HfSn2Se6 (C2/m) was studied in r²SCAN+rVV10, where its theoretical band gap equals 0.34 eV.

monoclinic SnAg2SeSTe (Cc) was studied in HSE06, where its theoretical band gap equals 1.02 eV.

trigonal ZnO (zinc oxide) (P3m1) (biaxially strained by +2.4% in the (0001) plane, cell otherwise fixed) was studied in GW (G0W0 from HSE06), where its theoretical band gap equals 2.82 eV. Measurements on unstrained ZnO (phase not stated) find a band gap of 3.44 eV (direct, extrapolated to 0 K).

Mg3BeO4 (Cm) was studied in HSE06, where its theoretical band gap equals 5.53 eV.

Within HSE06, cubic spinel In2CdO4 is found to have a theoretical band gap of 2.54 eV.

Within HSE06, tetragonal Zr-Ti-Au compound Zr2TiAu (P4/mmm) is found to have a theoretical band gap of 0.00 eV.

monoclinic Lu-Hf-Pd compound Lu3HfPd4 (Cm) (uniaxial strain ε = +1.6% along [001]) was studied in HSE06, where its theoretical band gap equals 0.00 eV.

Ge4SSeTe2 (R3m) (-1.5% biaxial strain in the (0001) plane) was studied in HSE06, where its theoretical band gap equals 0.36 eV.

rhombohedral Al2PSb (R3m) (uniaxial strain ε = +1.5% along [0001]) was studied in PBEsol, where its theoretical band gap equals 0.27 eV.

cubic Nb-Ti-Pt compound Nb6TiPt (Pm-3) was studied in HSE06, where its theoretical band gap equals 0.00 eV.

tetragonal Zr-Nb-Mo compound ZrNbMo (I4mm) was studied in optB88-vdW, where its theoretical band gap equals 0.00 eV.

Within HSEsol, orthorhombic Y2Ni8SnGe (yttrium nickel tin germanide) (Immm) is found to have a theoretical band gap of 0.00 eV.

Within HISS, monoclinic WGeSi (C2/c) is found to have a theoretical band gap of 0.00 eV.

rhombohedral KRhTe2 (potassium rhodium telluride) (R-3m) was studied in PBEsol, where its theoretical band gap equals 0.46 eV.

monoclinic NaC2N2Br (C2/m) was studied in TASK, where its theoretical band gap equals 6.20 eV.

Within HSE06, SrPtSb2 (Cmmm) is found to have a theoretical band gap of 0.00 eV.